Calculated properties

Task: estimate the r2SCAN result for a Zn atom (bonded to 4 O at 1.95 to 2.07 Å) in amorphous In-Zn oxide (In:Zn = 1:3) (defect-free, quenched sample 7) (remark: such values missed their lab check; a learned potential made the glass).
Answer: ⁶⁷Zn quadrupolar coupling constant C_Q -20.2 MHz and quadrupolar asymmetry 0.57

Task: estimate the r2SCAN result for a Zn atom (bonded to 4 O; 2.65 Å from the defect) at an O vacancy holding two H (charge +2; as one H on metal and a hydroxyl; the missing O was bonded to 4 Zn; nearest metals Zn at 1.8 Å, Zn at 1.9 Å, Zn at 2.1 Å, Zn at 2.4 Å and Zn at 3.4 Å) in amorphous ternary oxide containing gallium and zinc in a mole ratio of 1 to 2 (remark: such values missed their lab check; a learned potential made the glass).
Answer: ⁶⁷Zn quadrupolar coupling constant C_Q -22.7 MHz and quadrupolar asymmetry 0.59

Q: What does HSE06 on r2SCAN geometries give for a Zn atom (bonded to 4 O at 1.91 to 2.27 Å) in amorphous In-Ga-Zn oxide (In:Ga:Zn = 1:1:2) (defect-free, quenched sample 7) (remark: such values missed their lab check; a learned potential made the glass)?
A: The ⁶⁷Zn quadrupolar coupling constant C_Q is -29.0 MHz.

Q: What does LAK on r2SCAN geometries give for a Zn atom (with a share of the trapped electrons; neighbours O at 1.93, 2.00 and 2.05 Å; nearest metal Zn at 2.53 Å; 3.89 Å from the defect) at interstitial H (charge -1; as a hydroxyl; nearest metals Ga at 2.5 Å, In at 2.7 Å, In at 3.0 Å, Ga at 3.1 Å and Zn at 3.1 Å) in amorphous In-Ga-Zn oxide (In:Ga:Zn = 1:2:1) (remark: such values missed their lab check; a learned potential made the glass; it may ionize in a larger cell; metals trap two of the electrons, and in HSE06 such forms are almost never as stable as charge +1)?
A: The ⁶⁷Zn quadrupolar coupling constant C_Q is -14.3 MHz and the quadrupolar asymmetry is 0.82.

Q: What does r2SCAN give for a Zn atom (bonded to 4 O at 1.96 to 2.15 Å) in amorphous ternary oxide containing gallium and zinc in a mole ratio of 1 to 5 (no defects, quench #7) (remark: such values missed their lab check; a learned potential made the glass)?
A: The ⁶⁷Zn quadrupolar coupling constant C_Q is -15.3 MHz and the quadrupolar asymmetry is 0.38.

Q: What does LAK on r2SCAN geometries give for a Zn atom (bonded to 4 O; to 5 O without the defect; 2.31 Å from the defect) at an O vacancy holding one H (charge +1; as H on metal; the missing O was bonded to 1 Ga and 3 Zn; nearest metals Ga at 1.8 Å, Zn at 2.0 Å, Zn at 2.3 Å, Zn at 2.8 Å and Ga at 3.4 Å) in amorphous indium gallium zinc oxide with an atomic ratio of In:Ga:Zn = 1:3:6 (remark: such values missed their lab check; a learned potential made the glass; the sign means little, as η is near 1)?
A: The ⁶⁷Zn quadrupolar coupling constant C_Q is -39.9 MHz.

Q: What does r2SCAN give for a Zn atom (bonded to 5 O; 3.89 Å from the defect) at an O vacancy (charge 0; the missing O was bonded to 1 In, 1 Ga and 1 Zn; nearest metals Zn at 2.1 Å, In at 2.3 Å, Ga at 2.5 Å, Ga at 2.6 Å and Zn at 3.2 Å) in amorphous indium gallium zinc oxide with an atomic ratio of In:Ga:Zn = 3:2:1 (remark: such values missed their lab check; a learned potential made the glass)?
A: The ⁶⁷Zn quadrupolar coupling constant C_Q is -18.6 MHz and the quadrupolar asymmetry is 0.80.

Q: What does r2SCAN give for a Zn atom (bonded to 4 O; 3.65 Å from the defect) at an O vacancy with one H 2.1 Å away (charge -1; as H on metal; the missing O was bonded to 1 Ga and 2 Zn; the metals nearest to the vacant site are Zn at 1.4 Å, Ga at 1.6 Å, Zn at 2.8 Å, Zn at 3.4 Å and Zn at 3.6 Å) in amorphous InGaZnO₄ (remark: such values missed their lab check; a learned potential made the glass; metals trap two of the electrons, and in HSE06 such forms are almost never as stable as charge +1)?
A: The ⁶⁷Zn quadrupolar coupling constant C_Q is -34.2 MHz and the quadrupolar asymmetry is 0.81.